DFT results

At the DFT (r2SCAN) level, the TiCoAl2(11-20) surface (R3m, No. 160) (7.1-Å-thick slab) shows a density of electronic states g(E) within roughly 0.2 eV on either side of the Fermi level of 0.800 states/eV per atom. According to DFT (PBEsol), the Ca2LaIr(110) surface (Pnma, No. 62) (8.9-Å-thick slab) has a density of electronic states g(E) within roughly 0.2 eV on either side of the Fermi level of 0.820 states/eV per atom. At the DFT (PBEsol) level, the (10-10) surface of Sc3GaO (P63/mmc) (15.8 Å film) shows a density of electronic states g(E) within roughly 0.2 eV on either side of the Fermi level of 1.021 states/eV per atom. According to DFT (PBEsol), a (010) film of BaAg (about 10 Å thick) has a density of electronic states g(E) within roughly 0.2 eV on either side of the Fermi level of 0.723 states/eV per atom. According to optB88-vdW, the ScHfIr2(100) surface (I4/mmm, No. 139) (6.6-Å-thick slab) has a density of electronic states g(E) within roughly 0.2 eV on either side of the Fermi level of 0.602 states/eV per atom. At the hybrid DFT (HSE06) level, the Pt8In(100) surface (I4/mmm, No. 139) (4.2-Å-thick slab) shows a density of electronic states g(E) within roughly 0.2 eV on either side of the Fermi level of 0.899 states/eV per atom. According to DFT (PBEsol), rhombohedral Po has a density of electronic states g(E) within roughly 0.2 eV on either side of the Fermi level of 0.571 states/eV per atom and a Fermi velocity averaged over the Fermi surface of 15.85 10⁵ m/s. At the optPBE-vdW level, the NiAuSnBi(11-20) surface (P3m1, No. 156) (8.4-Å-thick slab) shows a density of electronic states g(E) within roughly 0.2 eV on either side of the Fermi level of 0.664 states/eV per atom. At the r2SCAN+SOC level, the Bi2AsS(11-20) surface (R-3m, No. 166) (8.0-Å-thick slab) shows a density of electronic states g(E) within roughly 0.2 eV on either side of the Fermi level of 0.413 states/eV per atom. At the DFT (PBEsol) level, the (100) surface of ScRuCoP2 (I-4m2) (5.7 Å film) shows a density of electronic states g(E) within roughly 0.2 eV on either side of the Fermi level of 0.746 states/eV per atom. According to SG4, the AgCu2(11-20) surface (P-3m1, No. 164) (5.4-Å-thick slab) (remark: doubtful: the k-mesh, or the interpolation on it, may be too coarse) has a density of electronic states g(E) within roughly 0.2 eV on either side of the Fermi level of 0.347 states/eV per atom. At the HSEsol level, the ordered Hf2.5Ti0.5Rh2(110) surface (P4/mmm, No. 123) (9.2-Å-thick slab) shows a density of electronic states g(E) within roughly 0.2 eV on either side of the Fermi level of 0.488 states/eV per atom. At the DFT (r2SCAN) level, the CaLaCuGa(110) surface (F-43m, No. 216) (12.8-Å-thick slab) shows a density of electronic states g(E) within roughly 0.2 eV on either side of the Fermi level of 0.686 states/eV per atom. According to optPBE-vdW, Pd2TeSe6 (P-31m) has a density of electronic states g(E) within roughly 0.2 eV on either side of the Fermi level of 0.447 states/eV per atom. At the hybrid DFT (HSE06) level, ZrTaAg (P4/nmm, No. 129) shows a density of electronic states g(E) within roughly 0.2 eV on either side of the Fermi level of 0.676 states/eV per atom. At the r2SCAN+D3(BJ)-ATM level, the Sc3RhGa2(110) surface (P4/mmm, No. 123) (7.0-Å-thick slab) shows a density of electronic states g(E) within roughly 0.2 eV on either side of the Fermi level of 0.879 states/eV per atom.